Calculated properties

Formula	Case	Method	Remark	Barrier height from the separately adsorbed reactants [eV]
reaction Mo(CH2CHCH2)Cp(CO)2* + O* → Mo(CH2CHCH2)Cp(CO)* + CO2* on Mo(321)	-	RPBE//rev-vdW-DF2	the barrier may be far too high, as the path may not begin at the reactant's lowest pose; only an estimate, as no saddle converged	3.07
reaction Ru(C6H6)(tmm)* + O* → Ru(C6H6)* + CH2C(CH2)CH2O* on Ru(0001)	tmm: trimethylenemethane	RPBE//rev-vdW-DF2	only an estimate, as no saddle converged	0.41
reaction Ir(hfac)* + O* → Ir* + CF3C(O)2CHC(CF3)O* on Ir(111)	hfac: hexafluoroacetylacetonate	rev-vdW-DF2	this method missed its lab check; the saddle is only one stage's, and another may be higher; DFT didn't follow the whole path	2.09
reaction Co(EtCp)* + O* → Co* + cyclo[C(CH2CH3)(O)CHCHCHCH]* on Co(0001)	-	optB88-vdW//rev-vdW-DF2	the same calculation in rev-vdW-DF2 missed its lab check; a lower path, on which other bonds change too, may exist	2.12
surface reaction acac(ads) + O(ads) → CH₃C(O)CHC(CH₂)O(ads) + OH(ads) on Rh(211)	acac: acetylacetonate	optB88-vdW//rev-vdW-DF2	the same calculation in rev-vdW-DF2 missed its lab check; a lower path, on which other bonds change too, may exist; the barrier may be too low, as DFT didn't follow the whole path	0.94